Computed values

We ran r²SCAN on interstitial N in TiSi2 in Cmcm (under 1 bar each of NH3 and H2, if no compound forms) (remark: not checked against measurements) and found that its base-10 logarithm of the solid solubility of nitrogen at 100 °C in atoms per matrix atom is -23.6, its base-10 logarithm of the solid solubility of nitrogen at 400 °C in atoms per matrix atom is -12.8 and its base-10 logarithm of the solid solubility of nitrogen at 800 °C in atoms per matrix atom is -7.6.
When N trapped at a vacancy in Au in Fm-3m (vacancies in equilibrium, under 1 bar of N2, if no compound forms) is calculated with r²SCAN (remark: not checked against measurements), the base-10 logarithm of the solid solubility of nitrogen at 100 °C in atoms per matrix atom is -59.5, the base-10 logarithm of the solid solubility of nitrogen at 400 °C in atoms per matrix atom is -34.5 and the base-10 logarithm of the solid solubility of nitrogen at 800 °C in atoms per matrix atom is -22.7.